Computed values

[DFT (PBEsol)] TiIrAs in P-62m, hexagonal: bulk modulus B = 215 GPa